First-principles data

perovskite gadolinium nickelate (space group Pnma, no. 62) by r2SCAN meta-GGA → volume 10.7 Å³/atom
hexagonal LaPtAs (space group P6$_{3}$/mmc, no. 194) by r2SCAN meta-GGA → shear modulus 45 GPa, Young's modulus 118 GPa
orthorhombic Lu$_{2}$Hf$_{3}$ (space group Cmcm, no. 63) by r2SCAN meta-GGA → bulk modulus 76 GPa
monoclinic CsCuSnS$_{3}$ (space group Pm, no. 6) by r2SCAN+rVV10 → magnetic moment 0.00 μB/atom